Computed values

a-InGaZnO4, O atom (neighbours Ga at 1.86 Å (which has 4 O), Zn at 1.99 Å (4 O), Zn at 2.03 Å (4 O), In at 2.34 Å (6 O); 2.31 Å from the defect) at interstitial H (charge 0; as H on metal; nearest metals Zn at 1.7 Å, In at 1.9 Å, Ga at 2.8 Å, Zn at 2.8 Å and In at 2.9 Å); LAK on r2SCAN geometries (remark: a learned potential made the glass; the structure isn't a minimum in HSE06; this form is never the stable one in HSE06); net s spin on the atom (in its PAW sphere) 0.005 electrons; net p spin on the atom (in its PAW sphere) 0.128 electrons
hydroxylated α-cristobalite SiO2(101) with 4.9 single silanols per nm², reaction O-MoCl4* + AlMe3 → O-MoMeCl3* + AlMe2Cl (ligand swap with a co-reactant; following O-H* + MoCl5 → O-MoCl4* + HCl; the grafted Mo is bonded to one O of the surface), surface cell area 1.63 nm²; HSE06-D3(BJ)//r2SCAN+rVV10 with a ωB97M-V cluster correction (remark: not checked against measurements); reaction energy (from the separated reactants to the separated products) -0.92 eV; reaction energy (from the separated reactants to the adsorbed products, before desorption) -1.15 eV; desorption energy of the gaseous product 0.23 eV